Calculated properties

| crystal | symmetry | case | theory | K<sub>0</sub> [GPa] | experiment |
|---|---|---|---|---|---|
| Th4Si3GeSe4 | C2/m | - | MACE-MPA-0 (machine-learned potential) | 89 | - |
| rhombohedral NaRhS<sub>2</sub> | R-3m, No. 166 | - | DFT-PBEsol | 72 | - |
| tetragonal Zn<sub>2</sub>SnTe<sub>4</sub> | I-4, No. 82 | - | DFT-HSE06 | 29 | - |
| orthorhombic NbTaWMo | Cmm2, No. 35 | - | DFT-PBEsol | 247 | - |
| trigonal InAl<sub>2</sub>NP<sub>2</sub> | P3m1, No. 156 | - | PET-OMat-S (machine-learned potential) | 88 | - |
| tetragonal Ag<sub>2</sub>Zn<sub>5</sub>Al | I4/mmm, No. 139 | - | MACE-MPA-0 (machine-learned potential) | 73 | - |
| trigonal LiIrS<sub>2</sub> | P-3m1, No. 164 | - | PET-OMAD-S (machine-learned potential) | 73 | - |
| rhombohedral MgVI<sub>4</sub> | R-3m, No. 166 | - | PET-OMat-S+D3(BJ) (machine-learned potential) | 20 | - |
| Ga3Bi3TeSe5 | Cm | - | DFT-PBEsol | 43 | - |
| Cd2HgZnSTe3 | Amm2 | - | PET-OMat-S (machine-learned potential) | 38 | - |
| Mg6GaAl | P4/mmm | - | PET-MAD-S 1.6 (machine-learned potential) | 44 | - |
| rhombohedral Ge<sub>5</sub>SSe<sub>2</sub>Te<sub>2</sub> | R3m, No. 160 | - | PET-OMAD-S (machine-learned potential) | 43 | - |
| Zn2HfSiO6 | R3 | - | SevenNet-l3i5+D3(BJ) (machine-learned potential) | 218 | - |
| TaPt | R-3m | - | DFT-PBEsol | 254 | - |
| marcasite FeS<sub>2</sub> | Pnnm, No. 58 | at 8 gigapascals | PET-OMAD-S (machine-learned potential) | 187 | FeS2 (marcasite, Pnnm) at ambient pressure: bulk modulus 146.5 GPa (298 K, DAC XRD compression) |
| orthorhombic Ag<sub>2</sub>SnGeTe<sub>4</sub> | Fmm2, No. 42 | - | PET-OMat-S (machine-learned potential) | 27 | - |
| tetragonal Ga<sub>2</sub>Al<sub>2</sub>B<sub>3</sub>As<sub>7</sub> | I-4m2, No. 119 | - | PET-OMAD-S (machine-learned potential) | 87 | - |
| orthorhombic NbVNi<sub>2</sub> | Imma, No. 74 | - | DFT-PBEsol | 213 | - |
| rhombohedral Na<sub>2</sub>TiTeO<sub>6</sub> | R-3, No. 148 | - | CAM-B3LYP+SOC | 172 | - |
| tetragonal Cs<sub>2</sub>MoOCl<sub>5</sub> | I4mm, No. 107 | - | DFT-PBEsol | 11 | - |
| trigonal V<sub>3</sub>MoS<sub>5</sub>Se<sub>3</sub> | P3m1, No. 156 | - | rVV10 | 50 | - |
| trigonal RbZnScBr<sub>6</sub> | P312, No. 149 | - | DFT-PBEsol | 15 | - |
| Pb3ZnSTe3 | R3m | - | DFT-PBEsol | 52 | - |
| tetragonal PoGa<sub>2</sub>S<sub>4</sub> | I4/m, No. 87 | - | DFT-PBEsol | 21 | - |